formula, space group, case, method, remark, "adsorption energy per O atom relative to ½ O2 (negative = bound, no ZPE) [eV]"
NbAs, I41md, "free-standing 0.68 nm thick (112) film, 6 atomic layers, unlike faces with the top one Nb-terminated, with 3.2 O atoms/nm² adsorbed in an ordered layer on the top face", RPBE on rescaled r2SCAN geometries, not checked against measurements, -3.92
Ru, P63/mmc, "free-standing 0.68 nm thick (11-20) film, 5 atomic layers, with 5 O atoms/nm² adsorbed in an ordered layer on the top face", r2SCAN, "not checked against measurements; magnetic here, unlike the bulk, perhaps spuriously", -2.60